First-principles data

formula & symmetry & method & remark & result & lab value \\
\hline
MgYInSiO$_6$ & R3, no. 146 & SevenNet-l3i5+D3(BJ) (machine-learned potential) & - & isotropic shear modulus μ (Hill approximation) 77.60 GPa; E$_{Hill}$ 197.8 GPa; ω$_{max}$(Γ) of the simulation cell 742.9 cm⁻¹; mixing energy relative to MgY$_2$SiO$_6$ and MgIn$_2$SiO$_6$ in the R$\bar{3}$ structure 10.40 meV atom⁻¹; Poisson's ratio ν$_H$ in the Hill approximation 0.275; v$_L$ (polycrystal) 6.671 km/s & - \\
Ti$_4$NiPd & P4/mmm, no. 123 & PET-OMat-S (machine-learned potential) & - & isotropic shear modulus μ (Hill approximation) 47.64 GPa; E$_{Hill}$ 127.9 GPa; elastic stiffness coefficient c$_{11}$ 197.3 GPa; elastic stiffness coefficient c$_{12}$ 97.39 GPa; elastic stiffness coefficient c$_{13}$ 122.9 GPa; elastic stiffness coefficient c$_{33}$ 144.7 GPa & - \\
RbMg$_4$P$_3$ & P4/mmm, no. 123 & PET-OMat-S (machine-learned potential) & - & isotropic shear modulus μ (Hill approximation) 18.41 GPa; E$_{Hill}$ 46.22 GPa; elastic stiffness coefficient c$_{11}$ 94.14 GPa; elastic stiffness coefficient c$_{12}$ 15.45 GPa; elastic stiffness coefficient c$_{13}$ 6.96 GPa; elastic stiffness coefficient c$_{33}$ 51.16 GPa & - \\
SnPbBe$_2$SeTe$_3$ & Pm, no. 6 & SevenNet-l3i5 (machine-learned potential) & - & isotropic shear modulus μ (Hill approximation) 10.93 GPa; E$_{Hill}$ 29.45 GPa; Poisson's ratio ν$_H$ in the Hill approximation 0.347; v$_L$ (polycrystal) 2.814 km/s; S-wave velocity of the polycrystalline material 1.363 km/s; elastic Debye temperature θ$_D$ 149.4 K & - \\
In$_2$B$_2$AsSb$_3$ & P$\bar{4}$m2, no. 115 & HSE & - & isotropic shear modulus μ (Hill approximation) 41.34 GPa; E$_{Hill}$ 103.9 GPa; elastic stiffness coefficient c$_{11}$ 132.4 GPa; elastic stiffness coefficient c$_{12}$ 27.78 GPa; elastic stiffness coefficient c$_{13}$ 48.63 GPa; elastic stiffness coefficient c$_{33}$ 127.6 GPa & - \\
pyrite-type silica & - & GGA-PBEsol & - & isotropic shear modulus μ (Hill approximation) 227.6 GPa; E$_{Hill}$ 555.3 GPa; elastic stiffness coefficient c$_{11}$ 659.3 GPa; elastic stiffness coefficient c$_{12}$ 166.3 GPa; elastic stiffness coefficient c$_{44}$ 215.8 GPa & SiO2 (amorphous): Young's modulus = 70 GPa (293 K); SiO2 (amorphous, fused silica): shear modulus = 31.2 GPa (listed as c44 of the isotropic solid) \\
Cu$_2$ZnSiS$_3$Se & Cm, no. 8 & PET-MAD-S 1.6+D3(BJ) (machine-learned potential) & - & isotropic shear modulus μ (Hill approximation) 32.07 GPa; E$_{Hill}$ 85.07 GPa; Poisson's ratio ν$_H$ in the Hill approximation 0.326; v$_L$ (polycrystal) 5.267 km/s; S-wave velocity of the polycrystalline material 2.675 km/s; elastic Debye temperature θ$_D$ 338.6 K & - \\
Li2SrPbBi2 & P-3m1 & SevenNet-l3i5 (machine-learned potential) & - & isotropic shear modulus μ (Hill approximation) 5.60 GPa; E$_{Hill}$ 15.43 GPa; elastic stiffness coefficient c$_{11}$ 34.10 GPa; elastic stiffness coefficient c$_{12}$ 19.22 GPa; elastic stiffness coefficient c$_{13}$ 17.11 GPa; elastic stiffness coefficient c$_{33}$ 21.64 GPa & - \\
ordered Nb$_{0.5}$Ta$_{0.5}$C & P4mm, no. 99 & PET-OMAD-S (machine-learned potential) & - & isotropic shear modulus μ (Hill approximation) 148.4 GPa; E$_{Hill}$ 380.8 GPa; elastic stiffness coefficient c$_{11}$ 477.1 GPa; elastic stiffness coefficient c$_{12}$ 263.7 GPa; elastic stiffness coefficient c$_{13}$ 139.3 GPa; elastic stiffness coefficient c$_{33}$ 590.6 GPa & - \\
calcium nitride bromide (Ca$_2$NBr) & R3m, no. 160 & PET-OMat-S (machine-learned potential) & - & isotropic shear modulus μ (Hill approximation) 29.13 GPa; E$_{Hill}$ 73.91 GPa; elastic stiffness coefficient c$_{11}$ 113.8 GPa; elastic stiffness coefficient c$_{12}$ 34.26 GPa; elastic stiffness coefficient c$_{13}$ 18.84 GPa; elastic stiffness coefficient c$_{33}$ 109.4 GPa & - \\
Sr$_2$Mg$_2$SiGe & P4mm, no. 99 & PET-MAD-S 1.6 (machine-learned potential) & - & isotropic shear modulus μ (Hill approximation) 34.15 GPa; E$_{Hill}$ 81.37 GPa; elastic stiffness coefficient c$_{11}$ 97.71 GPa; elastic stiffness coefficient c$_{12}$ 13.04 GPa; elastic stiffness coefficient c$_{13}$ 27.03 GPa; elastic stiffness coefficient c$_{33}$ 67.54 GPa & - \\
RbKCu$_2$Se$_2$ & P$\bar{3}$m1, no. 164 & GGA-PBEsol & - & isotropic shear modulus μ (Hill approximation) 24.36 GPa; E$_{Hill}$ 60.67 GPa; elastic stiffness coefficient c$_{11}$ 103.4 GPa; elastic stiffness coefficient c$_{12}$ 39.17 GPa; elastic stiffness coefficient c$_{13}$ 14.40 GPa & - \\
Ba$_4$AgZn & P4/mmm, no. 123 & PET-OMat-S (machine-learned potential) & - & isotropic shear modulus μ (Hill approximation) 7.38 GPa; E$_{Hill}$ 18.57 GPa; elastic stiffness coefficient c$_{11}$ 25.62 GPa; elastic stiffness coefficient c$_{12}$ 7.08 GPa; elastic stiffness coefficient c$_{13}$ 7.00 GPa; elastic stiffness coefficient c$_{33}$ 21.60 GPa & - \\
Cd$_4$MnSe$_2$Te$_3$ & Imm2, no. 44 & GGA-PBEsol & not the ground state & isotropic shear modulus μ (Hill approximation) 13.71 GPa; E$_{Hill}$ 37.40 GPa; largest local spin magnetic moment μ$_{spin}$ 4.331 μB; Poisson's ratio ν$_H$ in the Hill approximation 0.364; v$_L$ (polycrystal) 3.375 km/s; S-wave velocity of the polycrystalline material 1.560 km/s & - \\
Mg$_2$Sc$_2$Ir$_4$B & I4/mmm, no. 139 & PET-OMat-S (machine-learned potential) & - & isotropic shear modulus μ (Hill approximation) 59.06 GPa; E$_{Hill}$ 156.4 GPa; elastic stiffness coefficient c$_{11}$ 280.9 GPa; elastic stiffness coefficient c$_{12}$ 64.06 GPa; elastic stiffness coefficient c$_{13}$ 102.7 GPa; elastic stiffness coefficient c$_{33}$ 232.3 GPa & - \\
Mg4Nb2O9 & P63/m & SevenNet-l3i5+D3(BJ) (machine-learned potential) & - & isotropic shear modulus μ (Hill approximation) 62.33 GPa; E$_{Hill}$ 160.7 GPa; elastic stiffness coefficient c$_{11}$ 263.4 GPa; elastic stiffness coefficient c$_{12}$ 122.3 GPa; elastic stiffness coefficient c$_{13}$ 63.53 GPa; elastic stiffness coefficient c$_{33}$ 168.2 GPa & - \\